r2SCAN+rVV10 gives the reaction O-H* + O-Hf(NEt2)3* → (O)2Hf(NEt2)2* + HNEt2 (later ligand exchange; following O-H* + Hf(NEt2)4 → O-Hf(NEt2)3* + HNEt2; the grafted Hf is bonded to one O of the surface) on amorphous SiO<sub>2</sub> with 4.1 OH/nm² (1.45 nm² supercell) (remark: may be largely strain; one patch of a glass that a learned potential made) a d(Hf-O) of the new bond, product of 1.97 Å.